Calculated properties

r2SCAN+rVV10 run on freestanding HfO2 membrane with (001) faces and 6 cation layers, derived from the monoclinic P21/c polymorph, surface excess of 1 O per 26 Å² on each side, as peroxo species (remark: the same calculation in HSE06 missed its lab check; the k-mesh can miss a band edge) finished: depth of the bulk valence band maximum below the average of the two surface vacuum levels = 7.91 eV